First-principles data

Within r²SCAN+SOC, conduction electrons in CsHO<sub>5</sub>Si<sub>2</sub> [Pnma, #62] is found to have an absolute Seebeck coefficient S(T = 900 K) at doping level N = 1e+18 cm⁻³ of -549 μV K⁻¹, an absolute Seebeck coefficient S(T = 900 K) at doping level N = 1e+19 cm⁻³ of -352 μV K⁻¹ and an absolute Seebeck coefficient S(T = 900 K) at doping level N = 1e+20 cm⁻³ of -168 μV K⁻¹.
Conduction electrons in chalcopyrite As<sub>2</sub>BeSn [I-42d, #122] was studied in HSE06+SOC, where its absolute Seebeck coefficient S(T = 900 K) at doping level N = 1e+18 cm⁻³ equals -643 μV K⁻¹, its absolute Seebeck coefficient S(T = 900 K) at doping level N = 1e+19 cm⁻³ equals -448 μV K⁻¹, its absolute Seebeck coefficient S(T = 900 K) at doping level N = 1e+20 cm⁻³ equals -265 μV K⁻¹ and its absolute Seebeck coefficient S(T = 900 K) at doping level N = 1e+21 cm⁻³ equals -137 μV K⁻¹.
Conduction electrons in CNNaS [Pnma, #62] was studied in HSE06+SOC, where its absolute Seebeck coefficient S(T = 900 K) at doping level N = 1e+18 cm⁻³ equals -790 μV K⁻¹, its absolute Seebeck coefficient S(T = 900 K) at doping level N = 1e+19 cm⁻³ equals -591 μV K⁻¹, its absolute Seebeck coefficient S(T = 900 K) at doping level N = 1e+20 cm⁻³ equals -394 μV K⁻¹ and its absolute Seebeck coefficient S(T = 900 K) at doping level N = 1e+21 cm⁻³ equals -201 μV K⁻¹.
Within r²SCAN+SOC, electrons in Na4TiO4 [P-1] is found to have an absolute Seebeck coefficient S(T = 900 K) at doping level N = 1e+18 cm⁻³ of -576 μV K⁻¹, an absolute Seebeck coefficient S(T = 900 K) at doping level N = 1e+19 cm⁻³ of -379 μV K⁻¹ and an absolute Seebeck coefficient S(T = 900 K) at doping level N = 1e+20 cm⁻³ of -191 μV K⁻¹.